Calculated properties

SevenNet-l3i5 (machine-learned potential) predicts that FePb2 (space group I4/mcm) has a volume of 22.3 Å³ per atom.
PBEsol+DMFT predicts that ScFe4Si2 (space group P42/mnm) has a calculated band gap of 0.00 eV.
PBEsol gives the Nb3W2Mo (110) surface (space group P4mm) (thickness t = 4.5 Å) a density of states within about 0.2 eV of the Fermi level of 1.220 states/eV per atom.
r2SCAN+rVV10 gives tin-site indium (In_Sn) in Au5Ag5Sn2 (space group C2/m) (1 in every 6 substituted) a density of states within about 0.4 eV of the Fermi level of 0.274 states/eV per atom.
LDA predicts that a neutral nitrogen vacancy defect (v_N) in Zr6NO2 (space group Pnnm) (36-atom supercell, elemental reference states) (remark: doubtful: it includes the strain energy of another functional's geometry) has a formation energy of 4.89 eV.
PBEsol gives AgPd5Al9 (space group R3) a calculated band gap of 0.00 eV.
HSE06 predicts that the MgHg2Zn2Te5 (11-20) surface (space group R3m) (thickness t = 6.7 Å) has a surface energy of 0.23 J/m².
HISS predicts that the Ti4TaN4 (100) surface (space group I4/m) (thickness t = 13.3 Å) has a calculated band gap of 0.00 eV.
HSE06 predicts that RuIrCu (space group P4/nmm) has a calculated band gap of 0.00 eV.
WC predicts that the AgCdGaTe3 (010) surface (space group Cm) (thickness t = 6.7 Å) has an electron affinity of 3.74 eV.
PBEsol predicts that FrMnBr3 (space group P63/mmc) (remark: not the ground state) has a shear modulus (Hill average) of 6.91 GPa, a Young's modulus (Hill average) of 17.93 GPa, an elastic constant C11 of 26.02 GPa, an elastic constant C12 of 9.34 GPa, an elastic constant C13 of 5.87 GPa and an elastic constant C33 of 40.40 GPa.
MACE-MPA-0 (machine-learned potential) predicts that the (010) surface of Sr2Au3Ag (space group Cm) (7.1 Å film) has a surface energy of 0.63 J/m².
B3LYP gives BaIrAlO6 (space group P312) a calculated widest gap near the Fermi level of 1.348 eV and a calculated gap between filled and empty levels of 1.348 eV.
optB86b-vdW gives a neutral titanium vacancy defect (v_Ti) in Zr3TiAs4 (space group P3m1) (32-atom supercell, elemental reference states) (remark: doubtful: it includes the strain energy of another functional's geometry) a formation energy of 2.42 eV.
PBEsol gives NaBaNb2O6 (space group P4/mmm) a density of states within about 0.4 eV of the Fermi level of 0.172 states/eV per atom.
r2SCAN predicts that the Sc3NiZn2 (100) surface (space group Cmmm) (thickness t = 11.6 Å) has a work function of 3.64 eV.
LDA gives tin-site indium (In_Sn) (next to 3 Br and 3 I) in Sn3Br2I4 (space group P-3m1) (1 in every 12 substituted) (remark: doubtful: it includes the strain energy of another functional's geometry) a substitution energy of 0.47 eV.
PBEsol+D3(BJ) predicts that Mg2La3C (space group P2/m) (remark: doubtful: the average over energy may be far from the value at the Fermi level itself, and can even change the other way) has a density of states within about 0.4 eV of the Fermi level of 0.858 states/eV per atom.
r2SCAN gives Fe substituting for Ni in CaNi2Zn3 (space group P6/mmm) (1 in 12) a lattice constant a of 8.922 Å, a lattice constant c of 4.042 Å, a mean distance from the doped site to its 6 nearest neighbours of 2.495 Å and a change in volume per atom of 0.584 %.
r2SCAN+rVV10 gives the (101) surface of SrNi2Ge2 (space group I4/mmm) (3.8 Å film) (remark: doubtful) a work function of 4.53 eV.
PBEsol+DMFT gives a neutral oxygen vacancy defect (v_O) (3-fold site) in ScAgCr2O8 (space group I-4m2) (36-atom supercell) a largest lasting moment of a d shell in the paramagnet of 1.608 μB and a largest instantaneous moment of a d shell of 2.140 μB.
PBEsol predicts that Sc6IrRh3Cu2 (space group Cm) has a formation energy of -0.76 eV per atom.
r2SCAN predicts that molybdenum-site tungsten (W_Mo) (14-fold site) in Mo4Cr3 (space group Cmmm) (1 in every 16 substituted) has a lattice constant a of 4.802 Å, a lattice constant b of 8.313 Å, a lattice constant c of 4.910 Å, a mean distance from the doped site to its 14 nearest neighbours of 2.805 Å and a change in volume per atom of 0.118 %.
r2SCAN+D3(BJ) gives the (10-10) surface of Hf5In (space group P-62m) (9.4 Å film) (remark: doubtful: it includes the strain energy of another functional's geometry) a surface energy of 2.49 J/m².